Simulation summary

[r2SCAN+rVV10] amorphous Ge8P7Se54S31 (remark: a learned potential made the glass): mass per unit volume = 3.40 g/cm3
[r2SCAN+rVV10] amorphous Ga11Te89 (remark: a learned potential made the glass): mass per unit volume = 5.61 g/cm3
[r2SCAN+rVV10] amorphous Hf68Y17Mg15 oxide (remark: a learned potential made the glass): density (d) = 8.094 g/cm3, elastic modulus = 138.923 GPa, average cation coordination = 6.178, mean bond length ⟨d⟩ = 2.133 Å, energy of formation from the elements = -3.666 eV atom⁻¹
[r2SCAN+rVV10] glassy Zr₁₄.₈Ti₉La₈.₃Sr₄O₆₄ (remark: a learned potential made the glass): mass per unit volume = 5.14 g/cm3
[r2SCAN+rVV10] glassy Ti₁₈.₅Hf₈.₄Ta₅.₅O₆₇.₆ (remark: a learned potential made the glass): mass per unit volume = 6.29 g/cm3
[r2SCAN+rVV10] glassy Zr₃₀.₉La₅.₅O₅₀.₉N₁₂.₇ (remark: a learned potential made the glass): mass per unit volume = 5.61 g/cm3
[r2SCAN+rVV10] glassy germanium-arsenic-antimony-tellurium (7 at.% Ge, 25 at.% As, 6 at.% Sb and 62 at.% Te) (remark: a learned potential made the glass): density (d) = 5.469 g/cm3, elastic modulus = 20.444 GPa, average number of nearest neighbors per atom = 2.590, mean bond length ⟨d⟩ = 2.708 Å, energy of formation from the elements = 0.087 eV atom⁻¹
[a learned potential] amorphous Sb10Si6S84: mass per unit volume = 2.411 g/cm3, number density = 35.595 atoms/nm³
[r2SCAN+rVV10] glassy Ta₁₉.₉La₁₂.₂O₆₇.₉ (remark: a learned potential made the glass): mass per unit volume = 7.42 g/cm3
[r2SCAN+rVV10] amorphous Sn52Ga24Zn24 oxide (remark: a learned potential made the glass): mass per unit volume = 6.16 g/cm3
[a learned potential] glassy gallium-germanium-silicon-sulfur (13 at.% Ga, 12 at.% Ge, 8 at.% Si and 67 at.% S): mass per unit volume = 2.456 g/cm3, number density = 35.636 atoms/nm³, average number of nearest neighbors per atom = 2.725
[a learned potential] glassy Si₂₃Y₇.₈La₄.₆O₆₄.₆: mass per unit volume = 3.461 g/cm3, number density = 69.213 atoms/nm³, mean coordination of the cations = 4.925
[r²SCAN] amorphous iron-tantalum-silicon-boron (67 at.% Fe, 5 at.% Ta, 12 at.% Si and 16 at.% B) (remark: a learned potential made the glass): mass per unit volume = 7.75 g/cm3
[r2SCAN+rVV10] amorphous As15Ge10Se75 (remark: a learned potential made the glass): density (d) = 4.252 g/cm3, elastic modulus = 12.915 GPa, average number of nearest neighbors per atom = 2.350, mean bond length ⟨d⟩ = 2.391 Å, energy of formation from the elements = -0.050 eV atom⁻¹
[r2SCAN+rVV10] glassy Zr/Al-doped SiO₂ (15 cation % Zr and 9 cation % Al) (remark: a learned potential made the glass): density (d) = 2.658 g/cm3, elastic modulus = 68.245 GPa, average cation coordination = 4.193, mean bond length ⟨d⟩ = 1.707 Å, energy of formation from the elements = -3.050 eV atom⁻¹
[r²SCAN] amorphous zirconium-titanium-aluminum (50 at.% Zr, 31 at.% Ti and 19 at.% Al) (remark: a learned potential made the glass): mass per unit volume = 5.43 g/cm3
[r2SCAN+rVV10] amorphous Si69Ti13B11Al7 oxide (remark: a learned potential made the glass): density (d) = 2.414 g/cm3, elastic modulus = 61.888 GPa, average cation coordination = 3.971, mean bond length ⟨d⟩ = 1.640 Å, energy of formation from the elements = -2.963 eV atom⁻¹
[r2SCAN+rVV10] glassy Si-doped Al₂O₃ (24 cation % Si) (remark: a learned potential made the glass): density (d) = 3.000 g/cm3, elastic modulus = 140.711 GPa, average cation coordination = 4.527, mean bond length ⟨d⟩ = 1.780 Å, energy of formation from the elements = -3.141 eV atom⁻¹
[a learned potential] glassy La₂₂.₇Al₈.₅Si₇.₃O₆₁.₅: mass per unit volume = 5.029 g/cm3, number density = 66.181 atoms/nm³, mean coordination of the cations = 5.827
[r2SCAN+rVV10] glassy Si₂₆.₅Al₈.₈O₆₁.₄N₃.₂ (remark: a learned potential made the glass): density (d) = 2.412 g/cm3, elastic modulus = 80.224 GPa, average cation coordination = 4.005, mean bond length ⟨d⟩ = 1.661 Å, energy of formation from the elements = -2.865 eV atom⁻¹
[r2SCAN+rVV10] glassy Hf₁₂.₃Al₁₀.₉Si₉.₁Zr₂.₈O₆₄.₉ (remark: a learned potential made the glass): mass per unit volume = 5.41 g/cm3
[r2SCAN+rVV10] glassy Nb₁₇.₉Ti₁₂.₄O₆₉.₇ (remark: a learned potential made the glass): density (d) = 4.168 g/cm3, elastic modulus = 73.416 GPa, average cation coordination = 5.508, mean bond length ⟨d⟩ = 1.933 Å, energy of formation from the elements = -3.000 eV atom⁻¹
[r²SCAN] amorphous iron-hafnium-phosphorus (72 at.% Fe, 6 at.% Hf and 22 at.% P) (remark: a learned potential made the glass): density (d) = 7.694 g/cm3, average number of nearest neighbors per atom = 12.08, mean bond length ⟨d⟩ = 2.596 Å, energy of formation from the elements = -0.193 eV atom⁻¹
[r2SCAN+rVV10] glassy Ta-doped TiO₂ (11 cation % Ta) (remark: a learned potential made the glass): density (d) = 4.495 g/cm3, elastic modulus = 119.857 GPa, average cation coordination = 5.655, mean bond length ⟨d⟩ = 1.944 Å, energy of formation from the elements = -3.255 eV atom⁻¹